Simulation summary

Crystal; System; Functional; Remark; Result
free-standing (011) slab of monoclinic (P21/c) Hf₀.₅Zr₀.₅O₂ with 8 cation layers; Hf and Zr ordered in alternating planes, 3 × (O → 2 F) per face per 38 Å² surface cell; r²SCAN+rVV10; "not checked against measurements; the k-mesh can miss a band edge"; electron affinity (from the bulk band edge, mean of both faces) 5.47 eV
a free-standing (111) film of 6 cation layers cut from polar orthorhombic (Pca21) ZrO2; polar axis c, with 1 × (OH⁻ added on the positive face and H⁺ added on the negative face) per 46 Å² cell; r²SCAN+rVV10; "not checked against measurements; sensitive to the arrangement of H; the k-mesh can miss a band edge"; "electron affinity (from the bulk band edge, polarization's positive face) 2.49 eV; electron affinity (from the bulk band edge, polarization's negative face) 2.05 eV"